Crystal	Space group	System	Method	Remark	Result
amorphous InGaZnO_x (In/Ga/Zn molar ratio 5/1/3)	-	O atom (bonded to 1 In and 3 Zn; 3.05 Å from the defect) at an O vacancy holding one H (charge -1; as H on metal; the missing O was bonded to 2 In, 1 Ga and 1 Zn; nearest metals Ga at 1.8 Å, In at 2.1 Å, In at 2.2 Å, Zn at 2.2 Å and In at 3.5 Å)	r2SCAN	not checked against measurements; a learned potential made the glass; it may ionize in a larger cell; metals trap two of the electrons, and in HSE06 such forms are almost never as stable as charge +1; without the cell's charged background, about 0.2 eV higher per unit of positive charge; with the core hole its sign may differ	initial-state O 1s binding-energy shift (relative to its element's mean in the defect-free film) -0.15 eV; initial-state O 1s binding-energy shift (relative to the same atom without the defect) 0.12 eV
lone W adatom on the Pb-alloyed Cu(111) surface, with Pb in 25% of top-layer sites	-	-	PBEsol	the same calculation in r2SCAN+rVV10 missed its lab check on metal adatoms; the adatom is metastable, as it's lower once it enters or rearranges the surface; functionals disagree on its spin; the added element's arrangement is assumed	adsorption energy from the free atom (negative if bound) -4.577 eV
amorphous InGaZnO_x (In/Ga/Zn molar ratio 3/2/1)	-	O atom (bonded to 1 In, 2 Ga and 1 Zn at 1.85 to 2.25 Å), defect-free, quenched sample 4	r2SCAN with semicore states	such values missed their lab check; a learned potential made the glass	quadrupole coupling C_Q of ¹⁷O -2.54 MHz
VN	P-6m2, hexagonal	vacancy-assisted tantalum migration, on V's site, paired with a vacancy of V, rich limits set by the pure elements or spontaneous vacancies, ignoring other compounds	optB86b-vdW on r2SCAN geometries	the same calculation in r2SCAN missed its lab check; diffusion in real samples may be far faster	activation energy of diffusion with equilibrium vacancies (V-rich) 7.25 eV; activation energy of diffusion with equilibrium vacancies (N-rich) 4.51 eV
amorphous In-Zn oxide (In:Zn = 2:1)	-	O atom (neighbours Zn at 2.09 Å (which has 5 O), Zn at 2.14 Å (5 O), In at 2.22 Å (6 O), In at 2.25 Å (5 O); 2.76 Å from the defect) at an O vacancy with one H 3.6 Å away (charge 0; as H on metal; the missing O was bonded to 3 In; the metals nearest to the vacant site are In at 2.0 Å, In at 2.0 Å, In at 2.7 Å, In at 3.4 Å and In at 3.5 Å)	LAK on r2SCAN geometries	not checked against measurements; a learned potential made the glass; it may ionize in a larger cell; this form is never the stable one in HSE06	isotropic ¹⁷O hyperfine coupling -41.5 MHz; principal ¹⁷O hyperfine value (smallest in size) -31.9 MHz; principal ¹⁷O hyperfine value (middle in size) -32.2 MHz; principal ¹⁷O hyperfine value (largest in size) -60.4 MHz
wurtzite ZnO	-	pair made of a copper-for-zinc substitution and lithium in an interstitial position, charge +1, C1 symmetry, local vibrational mode: the 2nd highest of 2, mostly of atoms other than the defect's Li, in a phonon gap	r2SCAN	-	share of the mode's kinetic energy (on an O 1.88 Å from the defect's Li) 0.52; share of the mode's kinetic energy (on a nearby O) 0.12; share of the mode's kinetic energy (on a Zn 2.47 Å from the defect's Li) 0.11; share of the mode's kinetic energy (on a Zn 2.48 Å from the defect's Li) 0.10
single Ge adatom on TiN(111) with 1 ML of O occupying the sites of the next N layer	-	-	r2SCAN+rVV10	this method missed its lab check on barriers; an idealized termination	hopping diffusion barrier in the easiest direction 0.279 eV
monoclinic HfO2	-	technetium-for-hafnium substitution, charge +1, spin 1, about C1 symmetry, nucleus: O with 1 Tc at 2.06 Å and 3 Hf at 2.17 to 2.28 Å, 2.06 Å from the atom with the most spin	DD-PBE0 on HSE06 geometries	-	isotropic ¹⁷O hyperfine coupling a -1.44 MHz; axial ¹⁷O hyperfine coupling b (A∥ = a + 2b) -3.19 MHz; quadrupole coupling eQVzz/h of ¹⁷O -4.16 MHz; net spin on the atom (in its Voronoi cell) 0.040 electrons
oxygen vacancy near the Al2O3/Si(001) interface	-	6.7 Å into the amorphous Al2O3 from interface 2, the lower (001) face of Si against Al2O3, at a site bonded to 3 Al	HSE06	one site in one model; a lower structure may be missing; this method missed its lab check; includes rebonding	mass-weighted displacement ΔQ between the charge states (+2/+1) 6.2 amu^½ Å
hexagonal La2O3	P-3m1	Fe on La's site, net spin 5 μB at charge +4 and 4 μB at charge +3	HSE06	the same atoms are lower as another defect; may be a broken-symmetry spin state; the host itself traps this carrier about as well	transition level above valence band (+4/+3) 0.23 eV; transition level below conduction band (+4/+3) 5.01 eV
α-cristobalite SiO2(101) with 4.9 single silanols per nm²	-	band of the antisymmetric Hf-Cl stretch of Cl bonded to Hf (one mode per cell) at the reacting site after the step Ta-O-H* + HfCl4 → Ta-O-HfCl3* + HCl (earlier: TaCl5 binds at O-H and loses Cl as HCl, then H2O replaces the grafted group's Cl with OH, releasing HCl (four times)), 1.6 nm² cell	r2SCAN+rVV10	not checked against measurements; the product may have lower forms; less sure, as it couples to atoms that were held	infrared intensity (per cell, field normal to the surface) 8.8 km/mol
clean β-Ga2O3(010) slab	-	surface Ga atom (bonded to 3 O, and to As of the adsorbate; level with the adsorbate-free surface's top heavy atom; one of 2 alike) beside reacted AsH3 (split into AsH2 (on Ga) and H (on O)), coverage 0.73 per nm²	r2SCAN on r2SCAN+rVV10 geometries	the surface is metastable, as it has a lower form; other products may be lower	Bader charge of Ga (ground state) 1.67 e; Bader charge of Ga (with the core hole, counting its charge) 1.93 e
RhAl	Pm-3m, cubic	vacancy-assisted bismuth migration, on Al's site, paired with a vacancy of Al	RPBE on r2SCAN geometries	the same calculation in r2SCAN missed its lab check; an upper bound	activation energy of diffusion at a fixed vacancy concentration 1.26 eV
amorphous InGaZnO4	-	H atom (neighbours Zn at 1.53 Å (which has 2 O); nearest O at 2.53 and 2.85 Å) at an O vacancy holding one H (charge 0; as H on metal; the missing O was bonded to 1 Ga and 2 Zn; nearest metals Zn at 1.8 Å, Ga at 1.9 Å, Zn at 2.0 Å, Zn at 2.7 Å and Zn at 3.3 Å)	LAK on r2SCAN geometries	a learned potential made the glass; it may ionize in a larger cell; this form is never the stable one in HSE06	net s spin on the atom (in its PAW sphere) 0.038 electrons
amorphous gallium-zinc oxide (2:1 Ga:Zn)	-	O atom (bonded to 3 Ga; 3.64 Å from the defect) at an O vacancy (charge +2; the missing O was bonded to 2 Ga and 2 Zn; nearest metals Ga at 2.1 Å, Ga at 2.3 Å, Zn at 2.4 Å, Zn at 2.7 Å and Ga at 3.6 Å)	LAK on r2SCAN geometries	such values missed their lab check; a learned potential made the glass	quadrupole coupling C_Q of ¹⁷O 6.28 MHz
Ni substituting for Al at the Σ3 (111)[1-10] symmetric tilt grain boundary in CsCl-type RuAl	-	3.24 solute atoms per nm²	r2SCAN + Landauer transport	this method missed its lab check on pure metals' clean boundaries; may not be converged	specific resistance added to the clean boundary's 0.5 fΩ m²; specific resistance 2.00 fΩ m²; mean electron reflection probability 73.5 %; Landauer conductance per area 0.3671 ×10¹⁵ S/m²